La2CuSbS5 in No. 46 was studied in r2SCAN+rVV10, where its enthalpy of formation equals -1.6 eV/atom.
Rb2AgFeCl6 in No. 87 was studied in r2SCAN+rVV10, where its enthalpy of formation equals -1.6 eV/atom.
Within r²SCAN, RbSbO3 in P3 is found to have an enthalpy of formation of -1.7 eV/atom.
As measured, VO(PO4) (phase not stated) has a formation enthalpy of -1658.5 kJ/mol (298 K). epsilon-VO(PO4) in No. 9 was studied in r²SCAN, where its enthalpy of formation equals -2.4 eV/atom.